Computed values

At the PBEsol level, vacancy-compensated Zr-doped zinc-blende AlN (Zr on 18.8% and vacancies on 6.25% of cation sites) (stress-free, Al36Zr9N48 SQS supercell, one configuration) (remark: not checked against measurements) shows an energy above the wurtzite phase of 104.2 meV per formula unit.
At the r2SCAN+rVV10 level, the reaction Si-O + HCl → Si-Cl + H-O of one molecule with one Si-O bond in amorphous Si42C10O64 cell representing H-free SiOC with 9 at.% C (scission of one 1.7 Å bond chosen for its low-lying transition state, with 3 O and 1 C around the attacked silicon and 2 Si subtending 125° at the leaving oxygen) (remark: not checked against measurements; the glass is a bond-switching model) shows an E(pre-reaction complex) − E(empty glass) − E(free molecule) of -0.49 eV.
At the RPBE + transition-state theory with r2SCAN vibrations level, the Al vacancy on Al-terminated D022 Al3Nb(110) (ideal cut, lowest-energy termination) (remark: the same calculation in r2SCAN missed its lab check on pure metals' adatoms) shows a base-10 logarithm of the defect diffusion coefficient (cm²/s) parallel to [-110] at 300 °C of -8.3, a log10 of the mass-transfer surface diffusivity δs·Ds in cm^3/s along [-110] at 100 °C, stoichiometric composition of -35.8, a log10 of the mass-transfer surface diffusivity δs·Ds in cm^3/s along [-110] at 300 °C, stoichiometric composition of -26.6 and a log10 of the mass-transfer surface diffusivity δs·Ds in cm^3/s along [-110] at 400 °C, stoichiometric composition of -24.0.
According to HSE06 on r2SCAN geometries, an In atom (bonded to 6 O at 2.10 to 2.39 Å) in amorphous In-Ga mixed oxide with a molar In-to-Ga ratio of 2:1 (no defects, quench #2) (remark: such values missed their lab check, which had only other elements; a learned potential made the glass) has a ¹¹⁵In nuclear quadrupole coupling constant (C_Q) of 221 MHz.
According to HSE06+rVV10 on r2SCAN+rVV10 geometries, one Ag atom on free-standing pristine monolayer 1H-WSe2 (remark: not checked against measurements) has an energy barrier for passing through the monolayer from the landing site of 4.52 eV.
At the RPBE//rev-vdW-DF2 level, the reaction TiBr4* + SiCl3* → TiBr3* + SiBrCl3* on Si-terminated C49-TiSi2(021) (axes a < c < b) (remark: the path may rise further; only an estimate, as no saddle converged; further bonds break past the saddle; the top lies below the separated reactants or products) shows an activation energy Ea (reference: reactants adsorbed separately) of 0.07 eV.
At the PBE0-D3(BJ)//ωB97X-D3(BJ) level, the reaction GeFBr3(g) + e⁻ → GeBr3⁺(g) + F(g) + 2e⁻ (remark: not checked against measurements) shows an Eth (thermochemical, 0 K) of 12.89 eV.
According to HSE06, a pair made of interstitial O and interstitial O in monoclinic HfO2 (charge -1, spin 1/2, about C1 symmetry, nucleus: Hf with 8 O at 2.06 to 2.31 Å, 2.09 Å from the atom with the most spin) (remark: this charge is never the stable one; the isotropic part lacks core polarization) has a principal component of A(¹⁷⁷Hf) with the smallest absolute value of -27.2 MHz, a ¹⁷⁷Hf A-tensor eigenvalue of intermediate magnitude of -27.7 MHz and a principal component of A(¹⁷⁷Hf) with the largest absolute value of -29.3 MHz.
At the r2SCAN level, an In atom (bonded to 5 O; 3.20 Å from the defect) at an O vacancy holding two H (charge 0; as two H on metals; the missing O was bonded to 1 Ga and 3 Zn; nearest metals Zn at 1.7 Å, Zn at 1.9 Å, Zn at 2.5 Å, Ga at 3.1 Å and In at 3.4 Å) in amorphous InGaZnO4 (remark: not checked against measurements; a learned potential made the glass; with the core hole its sign may differ) shows an initial-state contribution to the In 1s binding energy shift from the average over In atoms in the defect-free film of 0.02 eV and an In 1s binding energy shift without final-state effects, relative to the same atom in the absence of the defect of 0.17 eV.
According to rev-vdW-DF2, CHC/NiSi(111), Ni/Si-terminated surface (simulation cell of 1.16 nm² in the surface plane) (remark: not checked against measurements; the surface itself rearranges) has a mean formation energy per adsorbate at 2.6 per nm², against CH4(g) and H2(g) of 2.83 eV, a mean formation energy per adsorbate at 4.3 per nm², against CH4(g) and H2(g) of 3.01 eV, a mean formation energy per adsorbate at 5.2 per nm², against CH4(g) and H2(g) of 3.14 eV, a mean formation energy per adsorbate at 6.0 per nm², against CH4(g) and H2(g) of 3.24 eV, a mean formation energy per adsorbate at 6.9 per nm², against CH4(g) and H2(g) of 3.38 eV and a mean formation energy per adsorbate at 9.5 per nm², against CH4(g) and H2(g) of 3.68 eV.
According to r2SCAN, an O atom (bonded to 4 In; 3.01 Å from the defect) at interstitial H (charge -1; as a hydroxyl; nearest metals In at 2.9 Å, In at 2.9 Å, In at 2.9 Å, In at 3.0 Å and In at 3.0 Å) in amorphous In2O3 (remark: not checked against measurements; a learned potential made the glass; it may ionize in a larger cell; metals trap two of the electrons, and in HSE06 such forms are almost never as stable as charge +1; includes a lasting rearrangement of the glass; without the cell's charged background, about 0.2 eV higher per unit of positive charge; with the core hole its sign may differ) has an initial-state contribution to the O 1s binding energy shift from the average over O atoms in the defect-free film of 0.06 eV and an O 1s binding energy shift without final-state effects, relative to the same atom in the absence of the defect of -0.23 eV.
At the ωB97X-D3(BJ) level, gaseous Mo(CO)2⁻ (doublet, anion of: dicarbonylmolybdenum) shows a zero-point vibrational energy of 0.423 eV, a min. harmonic vib. freq. of 99 cm-1 and a highest harmonic vibrational frequency of 1868 cm-1.